Calculated properties

| Crystal | Symmetry | System | Theory | Remark | Surface formation energy with respect to the bulk and H2 molecules [J/m²] |
|---|---|---|---|---|---|
| lonsdaleite (C) | P63/mmc | (0001) surface, 12.5 Å film, hydrogen-capped | PET-OMat-S (machine-learned potential) | - | -1.127 |
| 2H-SiC | P63mc, #186 | (10-10)-oriented surface, H-terminated 5.4 Å slab | PBEsol+D3(BJ) | doubtful: it includes the strain energy of another functional's geometry | 0.313 |
| hexagonal-diamond Ge | - | (10-11)-oriented surface, H-terminated 10.7 Å slab | DFT-PBEsol | - | 0.407 |
| Si | Ia-3 | (110) surface, 7.1 Å film, hydrogen-capped | DFT (LDA) | doubtful: it includes the strain energy of another functional's geometry | -0.076 |